DFT results

Ba$_{2}$InNbO$_{6}$ [Fm$\bar{3}$m, no. 225], carriers: electrons by DFT-HSE06 → minimum direct CB1–CB2 splitting near the CBM (HSE06, up to 5 eV) 0.00 eV
MgZn2Se3 [Cmc21] by DFT-HSE06 → minimum direct CB1–CB2 splitting near the CBM (HSE06, up to 5 eV) 0.98 eV
olivine-type Mg$_{2}$SnSe$_{4}$ by DFT-HSE06 → minimum direct CB1–CB2 splitting near the CBM (HSE06, up to 5 eV) 0.06 eV
TlIn$_{2}$GaTe$_{4}$ [I222, no. 23] by DFT-HSE06 → minimum direct CB1–CB2 splitting near the CBM (HSE06, up to 5 eV) 0.81 eV
ZnIn$_{4}$P$_{4}$S [R3m, no. 160] by DFT-HSE06 → minimum direct CB1–CB2 splitting near the CBM (HSE06, up to 5 eV) 0.64 eV
stannite Ag$_{2}$ZnSnS$_{4}$ by DFT-HSE06 → minimum direct CB1–CB2 splitting near the CBM (HSE06, up to 5 eV) 2.10 eV
Tl2HgSnSe4 [I-42m] by DFT-HSE06 → minimum direct CB1–CB2 splitting near the CBM (HSE06, up to 5 eV) 1.15 eV
LuBiO$_{3}$ [R3c, no. 161] by DFT-HSE06 → minimum direct CB1–CB2 splitting near the CBM (HSE06, up to 5 eV) 0.27 eV